Relaxed structures from a DFT study of these cases:
- the reaction Hf* + Hdmae(g) → Hf(dmae)* + H* (on O) (dmae = 2-dimethylaminoethoxide) at a top Hf atom (originally bonded to 6 O) on bare monoclinic HfO2(-111)
- a top Hf atom (originally bonded to 6 O) carrying 1 dmae (the surface has 1 H on its O atoms; dmae = 2-dimethylaminoethoxide) on bare monoclinic HfO2(-111)

They can include metastable forms and reference structures, such as a clean host or a free molecule. Learned potentials proposed many of the starting structures, and made any amorphous part.

A slab (C4H11Hf36NO73), relaxed in r2SCAN+rVV10 with the first 36 atoms held:
125
Lattice="11.8704 0 0 -4.9449 11.0328 0 0 0 27.5" pbc="T T F"
O 7.925 3.174 6
O 2.319 6.852 6
O -3.286 10.529 6
O 10.59 0.415 6.448
O 4.985 4.093 6.448
O -0.62 7.771 6.448
O 4.385 0.5 6.553
O -1.22 4.177 6.553
O 5.045 7.855 6.553
O 8.164 0.628 6.949
Hf 9.442 2.306 6.904
O 2.559 4.306 6.949
Hf 3.837 5.984 6.904
O -3.046 7.983 6.949
Hf -1.768 9.662 6.904
O 1.771 1.988 7.136
O 8.036 5.665 7.136
O 2.431 9.343 7.136
Hf 3.791 2.556 7.16
Hf -1.815 6.234 7.16
Hf 4.451 9.911 7.16
Hf 6.25 0.095 7.445
Hf 0.579 0.316 7.425
Hf 0.645 3.773 7.445
Hf 6.844 3.994 7.425
Hf 6.91 7.45 7.445
Hf 1.239 7.671 7.425
O 5.826 2.099 7.943
O 0.221 5.776 7.943
O 6.486 9.454 7.943
O -0.571 2.208 8.154
O 5.695 5.886 8.154
O 0.089 9.564 8.154
O 8.513 3.061 8.492
O 2.908 6.738 8.492
O -2.697 10.416 8.492
O 3.741 2.911 9.113
O -1.866 6.568 9.129
O 4.394 10.268 9.137
O 6.645 0.169 9.498
O 1.025 3.862 9.499
O 7.301 7.541 9.494
O 0.227 0.275 9.737
O 6.484 3.944 9.733
O 0.897 7.631 9.73
Hf 5.51 2.016 10.034
Hf -0.119 5.702 10.026
Hf 6.137 9.395 10.027
O 4.217 0.422 10.157
O -1.387 4.107 10.231
O 4.87 7.792 10.16
Hf -0.303 2.263 10.322
Hf 5.987 5.924 10.272
Hf 0.381 9.602 10.271
Hf 8.519 3.514 10.514
Hf 2.942 7.236 10.499
Hf -2.662 10.882 10.464
O 9.651 1.673 10.584
O 4.056 5.356 10.614
O -1.563 9.027 10.574
Hf 2.775 3.776 10.7
Hf -2.842 7.437 10.731
Hf 8.361 0.107 10.782
O 1.762 1.837 11.026
O 8.037 5.511 11.033
O 2.433 9.205 11.071
O 7.228 1.921 11.268
O 1.619 5.616 11.264
O -3.984 9.285 11.272
O 4.429 2.799 11.591
O -1.071 6.578 11.631
O 5.184 10.242 11.651
O 6.059 6.535 12.25
O 0.419 10.112 12.276
O -0.236 2.697 12.384
O 8.888 3.573 12.64
O 3.244 7.253 12.619
O -2.357 10.941 12.584
O 2.43 3.691 12.796
O -3.166 7.368 12.813
O 8.047 0.043 12.885
Hf 1.502 1.714 13.181
O 6.379 3.869 13.187
Hf 7.682 5.452 13.288
Hf 2.005 5.687 13.309
Hf 2.106 9.166 13.347
Hf -3.579 9.356 13.321
Hf 7.637 2.075 13.49
Hf 4.463 3.253 13.528
Hf -1.115 6.928 13.584
O 0.9 7.487 13.617
Hf 5.165 10.588 13.613
O 0.284 0.12 13.658
O 5.679 1.54 13.847
O 0.11 5.149 13.906
Hf 5.098 7.161 13.855
O 6.411 8.826 13.911
Hf -0.492 10.866 13.863
Hf -1.301 3.507 13.993
O 9.692 1.534 14.148
O 3.857 5.28 14.217
O -1.718 8.974 14.21
O 3.25 1.688 14.301
O -2.32 5.417 14.26
O 3.956 9.036 14.326
O 0.545 2.616 14.816
O 6.57 6.173 14.757
O 1.008 9.987 14.774
O 7.893 3.066 15.259
H 7.224 3.699 15.539
C 1.057 2.848 16.108
H 2.094 3.197 16.057
H 0.441 4.885 16.404
N -1.228 3.648 16.469
H 10.769 1.543 16.614
H 1.067 1.91 16.677
H -1.674 5.691 16.717
C 0.195 3.892 16.783
H 8.805 4.61 16.819
H 9.162 2.224 16.878
C 10.222 2.363 17.072
C -2.02 4.727 17.086
H 0.353 3.884 17.87
H 10.419 2.381 18.152
H -1.906 4.697 18.176
